First-principles data

According to rev-vdW-DF2, CH3OH adsorbed on Ir(100) has a nearest surface Ir distance from adsorbate O of 2.22 Å, a longest carbon-hydrogen bond length in the adsorbate of 1.10 Å, an internal C-O bond length of the adsorbate of 1.45 Å and an internal O-H bond length of the adsorbate of 0.98 Å.
According to PBEsol on HSE06 geometries, the Cl-Ga pair (Cl_C–Ga_Si) in 4H-SiC (4H polytype, charge -1, spin 1/2, on the hexagonal site of C and the hexagonal site of Si, about C1 symmetry, nucleus: Cl with 2 Si at 2.15 to 2.45 Å and 1 Ga at 2.32 Å, part of the defect, 2.45 Å from the atom with the most spin) (remark: the isotropic part lacks core polarization; in a test radical the isotropic part was over 25% off the all-electron value) has an isotropic part of the ³⁵Cl hyperfine interaction of 10.8 MHz and a ³⁵Cl dipolar hyperfine constant T (A∥ = a_iso + 2T) of 2.46 MHz.
According to r2SCAN+rVV10, the reaction Zr-O + H2 → Zr-H + H-O of one molecule with one Zr-O bond in amorphous Zr2Al2O7 (at one 2 Å bond picked for a low product, with the attacked Zr bonded to 6 O, and the leaving O to 3 Zr at angles of 103° and 126° to the bond, at the transition state) (remark: a learned potential made the glass; other bonds change too; the attacked bond doesn't fully break) has an imaginary vibrational frequency with the remaining glass atoms frozen of 930 1/cm, a Zr···O separation of the attacked centre and the leaving atom of 2.12 Å, a distance from the molecule-derived attacking H to the attacked Zr site of 2.15 Å, a H–H separation between the attacking and transferring atoms of the molecule of 1.02 Å and a leaving O–transferred H separation of 1.24 Å.
At the r2SCAN+rVV10 level, an N atom (in C8H25N4Zr; bonded to H, 2 C and Zr) of reacted Zr(NMe2)4 (turned into C8H25N4Zr (with H from the slab, on O)) on Si₀.₅Ge₀.₅(100) with all dimers as OH–Si–Ge–H, alternating in orientation along the row (areal coverage of 0.82 per square nanometer) (remark: one random arrangement of the alloy; other products may be lower) shows a bonded N–H distance of 1.02 Å, a bonded N–C distance of 1.47 Å, a bonded N–Zr distance of 2.54 Å and a height above the topmost non-hydrogen atom of the adsorbate-free surface of 2.1 Å.
According to r2SCAN+rVV10, the etch step *Pd + *Br → PdBr(g) (the Pd is an adatom, and takes Br from the terrace) on Pd(111) with a terrace Br coverage of 1.0 nm⁻² (1.05 nm² surface cell) (remark: r2SCAN+rVV10's magnetism here may be an artefact; the open-shell product is less sure) has a zero-point energy correction to the reaction energy, products separated of -0.03 eV.
At the RPBE//r2SCAN+rVV10 level, the reaction O-InEt2* + H2O → O-InEt(OH)* + C2H6 (co-reactant's ligand exchange; following O-H* + InEt3 → O-InEt2* + C2H6; the grafted In is bonded to one O and two OH of the surface) on hydroxylated β-Ga2O3(010), with 5.8 terminal OH and 5.8 bridging OH per nm² (1.37 nm² cell) (remark: r2SCAN+rVV10 missed its lab check on barriers; a higher saddle may lie on the way; a lower path may exist; the saddle covers only a later part of the step; the saddle covers only part of the step) shows a reverse barrier from the adsorbed products of 1.77 eV.
At the rev-vdW-DF2 level, the band of the C-H stretch of CH bonded to two C and Hf (10 modes per cell) at the reacting site after the step O-H* + HfCp2Cl2 → O-Hf(C5H5)2Cl* + HCl on OH-terminated α-cristobalite SiO₂(101) with 4.9 single Si-OH groups per nm² (cell area 1.6 nm²) (remark: not checked against measurements; the product may have lower forms) shows an IR intensity per cell with the field normal to the surface of 17 km/mol.
According to HSE06, a C vacancy with added 2 H near the interface of nitrided SiO2 on the polar faces of 4H-SiC (4H-SiC (0001) Si-face/SiO₂ after nitridation, interface 1, 3.8 Å into the 4H-SiC) (remark: one site in one model; this method missed its lab check) has an A_iso(29Si) of the atom with the highest spin population, q = +1 of -185.9 MHz.
According to r2SCAN on r2SCAN+rVV10 geometries, a Si atom (in C3H9Si; bonded to 3 C, and to O of the surface) of reacted SiMe3(OMe) (split into C3H9Si (on O) and CH3O (on Zr)) on clean (1̄11) face of ZrO₂ in the monoclinic phase (areal coverage of 0.75 per square nanometer) (remark: other products may be lower) has a ground-state partial charge on Si from Bader analysis of 2.90 e, a Bader charge on core-ionised Si, counting the hole's positive charge of 2.25 e and an increase in the adsorbate's Bader electron population with the core hole (an overestimate of the charge transfer) of 0.25.
According to PBEsol on rescaled r2SCAN geometries, the Ag_Cu-B_i pair in Cu [Fm3̄m, no. 225] (108 atoms in the defect-free supercell) (remark: not checked against measurements; the lone B has another site of nearly the same energy; only an order of magnitude, with no vibrational entropy) has a common logarithm of the equilibrium pair formation constant at 100 °C (pairs over the product of unbound solutes, each normalised per host atom, at infinite dilution) of 2.3 and a common logarithm of the equilibrium pair formation constant at 400 °C (pairs over the product of unbound solutes, each normalised per host atom, at infinite dilution) of 1.8.
According to r²SCAN, the Ga-Fe pair (Ga_Si–Feᵢ) in diamond cubic Si (M_tot = 4 μ_B at q = +1, M_tot = 3 μ_B at q = 0) (remark: such energies were too low in their lab check) has a vertical photoluminescence energy for electron capture at charge +1 of 0.68 eV and a vertical photoionisation energy for hole release from charge state +1 of 0.09 eV.
At the r2SCAN with semicore states level, an O atom (bonded to 3 Ga at 1.83 to 1.91 Å) in amorphous oxide with a metal composition of In:Ga:Zn = 1:2:1 (quenched structure 7, no defects) (remark: such values missed their lab check; a learned potential made the glass) shows a NQCC C_Q for ¹⁷O of 5.77 MHz.
According to binary-encounter-Bethe (BEB) theory on G0W0 levels//ωB97X-D3(BJ), gaseous HfCl4(SMe2) (name: tetrachloro(dimethyl sulfide)hafnium) (remark: not checked against measurements) has a maximum total EI cross section of 27.7 Å² and an incident electron energy at maximum ionization cross section of 68 eV.
At the optB88-vdW on rev-vdW-DF2 geometries level, an ordered monolayer of the thiol C12H10S (R-SH → RS* + H*, R = biphenyl-4-yl, H* on a surface anion) on bare wurtzite ZnO(10-10) (remark: not checked against measurements; a small difference, which magnifies errors) shows a differential reaction energy per molecule from 2.39 to 2.98 molecules/nm² (negative = favorable) of -3.3 eV and a differential reaction energy per molecule from 2.98 to 3.98 molecules/nm² (negative = favorable) of -2.5 eV.
According to PW6B95-D3(BJ)//ωB97X-D3(BJ), the gas-phase ligand exchange Hf(N(CH₃)₂)4 + SiCl₄ → Hf(N(CH₃)₂)3Cl + SiCl₃N(CH₃)₂ (remark: not checked against measurements) has a heat of reaction ΔH at 298 K of -108.7 kJ mol⁻¹.
At the rev-vdW-DF2 level, the reaction SiHOC(CH3)(CHC(CH3)(O))* → SiOC(CH3)(CHC(CH3)(O))* + H* on Pt(111) (remark: this method missed its lab check) shows an energy barrier for the surface reaction from the adsorbed initial state of 0.44 eV.
According to PBEsol on HSE06 geometries, a Si dangling bond (backed by two Si and one O) with P in place of the Si (charge 0; 0.3 Å into the Si from the Si/SiO2 interface at the channel's lower face; nearest its centre are P at 0.0 Å, O at 1.7 Å and Si at 2.3 Å) in a stack of La-doped HfO2/SiO2 on Si(001) (remark: atoms' shifts narrowly missed their lab check; one small model of the interface) has a defect-induced O 1s BE shift in the initial-state approximation (one atom, 4.1 Å from the defect center) of 0.00 eV, a mean initial-state O 1s core-electron binding energy shift (ΔCEBE) induced by the defect on 2 atoms lying 4.2 Å from its centre of 0.00 eV, a defect-induced Si 2p BE shift in the initial-state approximation (one atom, 4.2 Å from the defect center) of 0.03 eV and a mean initial-state O 1s core-electron binding energy shift (ΔCEBE) induced by the defect on 2 atoms lying 4.3 Å from its centre of 0.00 eV.
According to PBEsol, amorphous Ni54Al36N10 (melt-quenched, begun with parallel moments) (remark: a learned potential made the glass) has a smallest distance between two nitrogen atoms of 2.68 Å, a minimum N–Al interatomic distance of 1.80 Å, a minimum N–Ni interatomic distance of 1.80 Å, a smallest distance between two aluminum atoms of 2.53 Å, a minimum Al–Ni interatomic distance of 2.24 Å and a smallest distance between two nickel atoms of 2.28 Å.
According to RPBE, diffusion of O_i along the (011) twin interface in NiSi (MnP type) (remark: not checked against measurements; some host atoms leave their sites in the lowest form) has an Em along [100] of 1.01 eV, an Em along [011̄] of 1.01 eV, a minimum migration barrier over directions, relative to the bulk value of 0.50 eV and a migration barrier in the easiest direction minus the bulk's, plus the segregation energy of 0.07 eV.
According to r²SCAN, W on Hf's site next to interstitial H in monoclinic HfO2 [P21/c] (charge 0, C1 symmetry, atom: the defect's H, with 1 W and 1 Hf as neighbours) has an angle at the hydrogen atom between its bonds to W and Hf of 102 °.
At the HISS level, the Be-vacancy pair (Be_Ga–Va_Ga) in zinc-blende GaAs [F4̄3m, no. 216] (spin-polarized, total moment 3 μB at charge state -1 and 2 μB at charge state -2, not the lowest-energy structure but a metastable one at charge state -1) (remark: the spin is unsure; the pair isn't bound at some charges) shows a mass-weighted lattice relaxation ΔQ between the -1 and -2 charge states of 3.81 amu^½ Å and a maximum ionic displacement between the -1 and -2 charge states of 0.18 Å.
According to DD-RSH-CAM, the N interstitial in ordered Mg₀.₂₅Zn₀.₇₅Se [P4̄3m, no. 215] (alloy with ordered site occupancies) (remark: a lower state may be missing; a further charge may be stable; this method missed its lab check) has a minimum stable charge q_min of -1 e.
According to ωB97M-V/SMD//B3LYP-D4 with no outer waters, the aqueous conversion of [Co(C2H3O2)(OH)(H2O)4]⁺ (octahedral, singlet, ligand bound by 1 carboxyl O) to [Co(C2H3O2)(OH)(H2O)3]⁺ (octahedral, quintet, ligand bound by 2 carboxyl O) (balanced by liquid water; ligand, in any protonation state: acetate) (remark: not checked against measurements) has a standard Gibbs energy change at 25 °C of 13.3 kJ mol⁻¹.
At the ωB97M-V/SMD//B3LYP-D4 level, the aqueous cleavage of the Si-N bond of Si(NH2)2(OH)-NHSiH3 (a cluster model of silicon nitride) by HF2⁻ (4 further explicit waters, etchant at 1 mol/L, associative path) (remark: this method missed its lab check) shows a ΔG of the reactant complex vs. separated reactants (25 °C) of 12.0 kJ mol⁻¹, a free energy of the Si–F bond-forming transition state TS1 relative to the isolated reactants at 25 °C of 32.8 kJ mol⁻¹, a ΔG for forming the first intermediate, an adduct, from the separate reactants at 25 °C of -33.7 kJ mol⁻¹, a TS2 free energy referenced to the free reactants (H-transfer step, T = 25 °C) of 38.8 kJ mol⁻¹, a ΔG(IM2) relative to isolated reactants (adduct, T = 25 °C) of 34.1 kJ mol⁻¹ and a ΔG(separated reactants → adduct IM3) at 25 °C of 8.8 kJ mol⁻¹.
According to G0W0 from r2SCAN + r2SCAN+rVV10 relaxation energies, a Bi-for-S substitution in 1T-HfS₂ (remark: not converged with the cell's size; spin-orbit coupling matters here, and is left out; a charge may not be stable; an unsure finite-size correction; not checked against measurements) has a (4+/5+) charge transition level above the VBM of 0.39 eV.
According to RPBE//rev-vdW-DF2, the reaction AlH(EtCp)* → Al(EtCp)* + H* on Al-terminated NiAl(100) (remark: an adsorbate's ring lies on the surface, and has nearly left its metal) has an energy barrier for the surface reaction from the adsorbed initial state of 0.62 eV.
At the r2SCAN with semicore states level, an O atom (bonded to 2 Ga and 1 Zn at 1.83 to 1.97 Å) in amorphous oxide with a metal composition of In:Ga:Zn = 2:3:1 (quenched structure 4, no defects) (remark: such values missed their lab check; a learned potential made the glass) shows a NQCC C_Q for ¹⁷O of 4.29 MHz.
According to HSE06, a Mn-for-Al substitution in wurtzite AlN (charge +1, spin 3/2, about Cs symmetry, nucleus: Mn with 4 N at 1.87 to 1.90 Å, part of the defect and with the most spin) (remark: transition-metal guests' couplings missed their lab check; the orbital term is left out, and may be large) has a ⁵⁵Mn Fermi contact parameter of -89.1 MHz and an A_aniso(⁵⁵Mn) (A∥ = A_iso + 2A_aniso) of -25.7 MHz.
At the r²SCAN level, planar-constrained hexagonal h-ZnO with 25% of the cations replaced by Be (Zn₃₆Be₁₂O₄₈ SQS supercell, one configuration, coherent with wurtzite (0001) at -3% biaxial strain) (remark: not checked against measurements) shows a ΔE relative to the wurtzite film of 280.5 meV per formula unit.
According to r2SCAN+rVV10, a vacuum-separated Hf₀.₅Zr₀.₅O₂ (1̄11) slab containing 6 cation layers and constructed from the monoclinic structure (space group P21/c) (Mg-doped on Hf sites, 1 Mg and 1 O vacancy per 44 Å² cell, Hf and Zr alternating by plane, bare, dopants in the second cation layer) (remark: this method missed its lab check; includes a move of the O vacancy to the surface) has an E_seg (vs. film center, < 0 favorable) of -0.729 eV per Mg.
At the LDA level, layered hexagonal (held flat) AlN with Mg on 16.7% of the cation sites and Zr on 16.7% of the cation sites (clamped to the wurtzite phase's (0001) plane at +3% biaxial strain, one quasi-random Al32Mg8Zr8N48 cell) (remark: not checked against measurements) shows a lattice parameter a of 3.323 Å and a unit-cell edge c of 4.344 Å.
According to ωB97X-D3(BJ), the product complex of the gas-phase silylation Ru(CH2CHCH2)2(cod) + Si2H6 → Ru(CH2CHCH2)(SiH3)(cod) + SiH3CH2CHCH2 (singlet; cod: 1,5-cyclooctadiene) has a Si-C internuclear distance for the bond formed in going from reactants to products of 1.88 Å and a Mayer bond index of the Si-C bond that the reaction creates of 1.03.